Computed values

PBE+D3(BJ) gives Ti2ZrHfSe8 in Pmm2 (+1.8% shear strain between [100] and [010]) a strain energy per atom of 0.707 meV atom⁻¹ and a stress in shear of 0.525 GPa.
PBE gives PbSrF4 in R-3m (+2% biaxial strain in the (0001) plane) a strain energy per atom of 3.387 meV atom⁻¹ and a ⟨σ∥⟩ (tension positive) of 1.808 GPa.
GFN1-xTB (tight binding) predicts that AlGa2PAs2 in Cm (+2% biaxial strain in the (001) plane) has a strain energy per atom of 5.704 meV atom⁻¹ and a ⟨σ∥⟩ (tension positive) of 1.978 GPa.
SevenNet-0+D3(BJ) (machine-learned potential) predicts that Hf3S4Se2 in Cm (+1% biaxial strain in the (010) plane, other dimensions held) has a strain energy per atom of 1.358 meV atom⁻¹ and a ⟨σ∥⟩ (tension positive) of 0.938 GPa.
LDA gives SnPb3SeTe3 in P4/mmm (+0.5% uniaxial strain along [110]) a strain energy per atom of 0.329 meV atom⁻¹ and a σ (uniaxial, tension positive) of 0.686 GPa.
PET-OMat-S (machine-learned potential) predicts that NbGaO4 in C2/m (+0.75% biaxial strain in the (010) plane) has a strain energy per atom of 1.160 meV atom⁻¹ and a ⟨σ∥⟩ (tension positive) of 1.908 GPa.
SevenNet-0 (machine-learned potential) gives In2GaP3 in I-4m2 (-3% biaxial strain in the (001) plane, other dimensions held) a strain energy per atom of 20.23 meV atom⁻¹ and a ⟨σ∥⟩ (tension positive) of -4.699 GPa.
PBE gives Sn2Cu12SiGe in Fmm2 (-1% biaxial strain in the (010) plane) (remark: doubtful) a strain energy per atom of 1.375 meV atom⁻¹.
MACE-MPA-0 (machine-learned potential) gives LaScNb2O8 in I-4 (-1.5% uniaxial strain along [001]) a strain energy per atom of 1.162 meV atom⁻¹ and a σ (uniaxial, tension positive) of -1.886 GPa.
PBEsol predicts that Cd3TeO6 in P21/c (-1% biaxial strain in the (001) plane) has a strain energy per atom of 1.632 meV atom⁻¹ and a ⟨σ∥⟩ (tension positive) of -1.980 GPa.
GFN1-xTB (tight binding) gives ordered Ge0.25Si0.75 in R3m (-1.2% biaxial strain in the (0001) plane) a strain energy per atom of 3.621 meV atom⁻¹ and a ⟨σ∥⟩ (tension positive) of -2.177 GPa.
PBEsol+U gives tetragonal SrTiO3 in I4/mcm (-1% uniaxial strain along [001]) a strain energy per atom of 1.144 meV atom⁻¹ and a σ (uniaxial, tension positive) of -2.870 GPa.
PET-MAD-S 1.6 (machine-learned potential) gives In2Si2O7 in C2/m (-2% biaxial strain in the (001) plane) a strain energy per atom of 6.621 meV atom⁻¹ and a ⟨σ∥⟩ (tension positive) of -4.520 GPa.
SevenNet-l3i5 (machine-learned potential) predicts that MnCr2Sb3 in P-3m1 (-0.5% biaxial strain in the (0001) plane) has a strain energy per atom of 0.338 meV atom⁻¹ and a ⟨σ∥⟩ (tension positive) of -0.521 GPa.
GFN1-xTB (tight binding) predicts that ordered W0.75Mo0.25S2 in P-6m2 (+2.4% uniaxial strain along [0001]) has a strain energy per atom of 2.217 meV atom⁻¹ and a σ (uniaxial, tension positive) of 1.595 GPa.
SevenNet-0 (machine-learned potential) gives CuSr2O3 in Immm (+1.5% uniaxial strain along [010], other dimensions held) a strain energy per atom of 1.735 meV atom⁻¹ and a σ (uniaxial, tension positive) of 2.453 GPa.
PBE predicts that Sn5S4Se in Immm (-1% biaxial strain in the (001) plane) has a strain energy per atom of 1.718 meV atom⁻¹ and a ⟨σ∥⟩ (tension positive) of -1.047 GPa.
rigid-ion Morse (force field) gives ordered Mg0.25Zn0.75O in I-42m (-1.5% biaxial strain in the (100) plane) a strain energy per atom of 1.361 meV atom⁻¹ and a ⟨σ∥⟩ (tension positive) of -1.282 GPa.
PET-OMat-S (machine-learned potential) gives YLaO3 in Cm (+1% biaxial strain in the (001) plane) a strain energy per atom of 2.115 meV atom⁻¹ and a ⟨σ∥⟩ (tension positive) of 2.184 GPa.
PBEsol predicts that W3Ta4ZrC8 in R3m (-1.6% biaxial strain in the (0001) plane) (remark: doubtful) has a strain energy per atom of 9.542 meV atom⁻¹.
PET-OMAD-S (machine-learned potential) predicts that ordered In0.75Al0.25N in Pm (+3% biaxial strain in the (001) plane) has a strain energy per atom of 19.00 meV atom⁻¹ and a ⟨σ∥⟩ (tension positive) of 7.010 GPa.
r2SCAN gives a 2D form of Sn2HfS5Se (+0.75% biaxial strain in its plane) a strain energy per atom of 1.153 meV atom⁻¹ and an average in-plane stress σ2D (+ tensile, − compressive) of 0.680 N/m.
PET-OMat-S (machine-learned potential) predicts that cubic perovskite NbSrO3 in Pm-3m (-1% uniaxial strain along [001]) has a strain energy per atom of 1.209 meV atom⁻¹ and a σ (uniaxial, tension positive) of -2.878 GPa.
PBE gives GaInCu2O4 in Pmma (+3% uniaxial strain along [001]) a strain energy per atom of 5.158 meV atom⁻¹ and a σ (uniaxial, tension positive) of 4.372 GPa.
PBE predicts that ordered Sn0.125Si0.375Ge0.5 in Amm2 (-2% biaxial strain in the (010) plane) has a strain energy per atom of 8.475 meV atom⁻¹ and a ⟨σ∥⟩ (tension positive) of -2.948 GPa.
PBEsol predicts that ordered Ni3Ge0.5Si0.5 in P4/mmm (-1.2% biaxial strain in the (001) plane) has a strain energy per atom of 3.223 meV atom⁻¹ and a ⟨σ∥⟩ (tension positive) of -4.185 GPa.
MACE-MPA-0 (machine-learned potential) gives Ga4InAlP4As2 in Cm (-2% biaxial strain in the (100) plane) a strain energy per atom of 9.313 meV atom⁻¹ and a ⟨σ∥⟩ (tension positive) of -3.403 GPa.
r2SCAN+rVV10 predicts that BiTlSe2 in R-3m (+1% biaxial strain in the (0001) plane) has a strain energy per atom of 1.175 meV atom⁻¹ and a ⟨σ∥⟩ (tension positive) of 0.658 GPa.
LDA gives a 2D form of MoSTe (+1.5% biaxial strain in its plane) a strain energy per atom of 6.309 meV atom⁻¹ and an average in-plane stress σ2D (+ tensile, − compressive) of 2.070 N/m.
PET-MAD-S 1.6+D3(BJ) (machine-learned potential) gives AlIn5As6 in P3m1 (-2.25% biaxial strain in the (0001) plane, other dimensions held) a strain energy per atom of 12.89 meV atom⁻¹ and a ⟨σ∥⟩ (tension positive) of -3.555 GPa.
LDA gives chalcopyrite CuAlS2 in I-42d (+2% uniaxial strain along [001]) a strain energy per atom of 1.418 meV atom⁻¹ and a σ (uniaxial, tension positive) of 1.309 GPa.
MACE-MPA-0 (machine-learned potential) predicts that omeiite (OsAs2) in Pnnm (+0.5% biaxial strain in the (010) plane) has a strain energy per atom of 1.030 meV atom⁻¹ and a ⟨σ∥⟩ (tension positive) of 1.905 GPa.